* GaAs, Sn–H complex (Sn$_\text{Ga}$–H$_\text{i}$), charge +1, spin 1/2, about C3v symmetry, nucleus: Sn with 4 As at 2.60 to 2.95 Å, part of the defect and with the most spin: DD-PBE0 on HSE06 geometries (remark: this charge is never the stable one) Voronoi spin population of the atom 0.293 electrons
* reaction Al(iPr-amd)Cl* → Al(iPr-amd)* + Cl* on Al/Cu-terminated θ-CuAl2(101), iPr-amd: N,N'-diisopropylacetamidinate: harmonic transition-state theory on r²SCAN+rVV10//rev-vdW-DF2 (remark: the same calculation in rev-vdW-DF2 missed its lab check on barriers) log10 of the forward rate constant in s⁻¹ at 200 °C 10.1, log10 of the forward rate constant in s⁻¹ at 300 °C 10.9, log10 of the forward rate constant in s⁻¹ at 400 °C 11.4, lg(k$_{rev}$/s⁻¹) at 300 °C, site-normalised, unit coverages 13.1
* α-quartz SiO$_{2}$(0001) slab terminated with 9.7 fluorine atoms per nm², etch step (*O)SiF3 + ClF3(g) → *OClF2 + SiF4(g) (ClF3 breaking the last Si-O back bond; once the site has reacted with 1 HF), A$_{cell}$ = 1.44 nm²: r²SCAN+rVV10 (remark: one edge is a state of the slab's back; the saddle covers only a later part of the step) calculated energy gap E$_{g}$ of the thin slab with its surface states at the transition state 3.49 eV
* a-InGaZnO (In:Ga:Zn = 3:2:1), Ga atom (bonded to 4 O; 3.19 Å from the defect) at an O vacancy holding one H (charge -1; as H on metal; the missing O was bonded to 2 In, 1 Ga and 1 Zn; nearest metals Ga at 1.9 Å, Zn at 2.1 Å, In at 2.2 Å, In at 2.4 Å and In at 3.6 Å): r2SCAN (remark: such values missed their lab check; a learned potential made the glass; it may ionize in a larger cell; metals trap two of the electrons, and in HSE06 such forms are almost never as stable as charge +1; the sign means little, as η is near 1) ⁷¹Ga quadrupolar coupling constant C_Q 5.8 MHz, EFG tensor asymmetry 0.90